Computed values

With r2SCAN meta-GGA, we obtain for Zr2Nb3TaGe4 in Pm an average distance d_avg from Zr to the 4 nearest atoms of 2.737 Å and an average distance d_avg from Nb to the 4 nearest atoms of 2.696 Å.

With r²SCAN+D3(BJ)-ATM, we obtain for wolframite-type gallium niobate(001) (4.9 Å film) an ionization potential of 7.3 eV.

With DFT (PBEsol), we obtain for FeCo3Sn4 in Im-3m a D_calc of 9.808 g/cm3, an average nearest-neighbor distance ⟨dNN⟩ of 2.689 Å, a unit cell dimension a of 6.211 Å, an average distance d_avg from Co to the 8 nearest atoms of 2.689 Å and an average distance d_avg from Fe to the 8 nearest atoms of 2.689 Å.

With HSE06 hybrid DFT, we obtain for TiNbV(110) in P4/nmm (6.7 Å film) a work function Φ of 4.6 eV.